{"compound": "Br adatom on free-standing monolayer 2H-MoTe2", "method": "HSE06", "remark": "such sites, shapes and spins missed their lab check", "net spin polarization N_↑ − N_↓ in the +1 charge state [μ_B]": 0.0, "shortest Br–Te bond length, charge state +1 [Å]": 2.52, "elevation of the bromine atom above the sheet's outer plane of atoms with charge +1 [Å]": 2.19, "atomic charge of Br by Bader partitioning, total charge +1 [e]": -0.35, "net spin polarization N_↑ − N_↓ in the 0 charge state [μ_B]": 1, "shortest Br–Te bond length, charge state 0 [Å]": 2.83}
{"compound": "SiO2 on strained Si0.5Ge0.5(001), lattice-matched in-plane to Si", "system": "Si dangling bond (backed by two Si and one Ge, a centre of the Pb family) near the interface, 0.9 Å into the Si0.5Ge0.5 from interface 1, total charge 0, reaction: Si• + HCl → Si-Cl + H", "method": "HISS", "remark": "one path at one site in one model; the released atom ends up bonded, not free; not checked against measurements", "energy of the initial state with respect to the neutral dangling bond plus free HCl [eV]": 0.51}